monoclinic Co<sub>3</sub>NiP<sub>4</sub> in Pm, monoclinic, neutral vacancy on the P sublattice (V<sub>P</sub>) (next to 4 Co and 2 Ni), 32-atom supercell, elemental reference states by SevenNet-0 (machine-learned potential) → defect formation enthalpy ΔH<sub>f</sub> 1.64 eV
rhombohedral Sc<sub>4</sub>RhInGa<sub>2</sub> in R-3m, rhombohedral, (11-20) facet, 7.1 Å slab by HSE06 → vacuum work function 4.01 eV
baddeleyite titanium(IV) oxide, (010) facet, 4.9 Å slab by PBEsol → calculated minimum direct band gap 2.889 eV; vs experiment: bulk TiO2 (anatase, I41/amd): smallest direct gap = 3.5 eV
tetragonal CaMgGa<sub>3</sub> in I-4m2, tetragonal by PBEsol → density of states N(E) averaged over approximately E<sub>F</sub> ± 0.2 eV 0.244 states/eV per atom, Hill-averaged shear modulus G<sub>H</sub> 37.98 GPa, aggregate Young's modulus Y (VRH) 92.19 GPa, C<sub>11</sub> 94.17 GPa, C<sub>12</sub> 37.47 GPa, C<sub>13</sub> 25.02 GPa